Task: estimate the ωB97M-V/SMD//B3LYP-D4 with no outer waters result for the aqueous species Ce(H2NSO3)(H2O)8²⁺ (tricapped trigonal prismatic, doublet, ligand bound by 1 sulfuryl O; ligand, in any protonation state: sulfamate).
Answer: highest occupied MO energy -9.237 eV, ε_LUMO (orbital may be diffuse) 0.229 eV, continuum solvation free energy ΔG_solv -1006.9 kJ/mol and dipole moment relative to the centre of mass 21.13 D